Be2Al4GeSiN8 (space group P1); r²SCAN; E_form: -1.33 eV atom⁻¹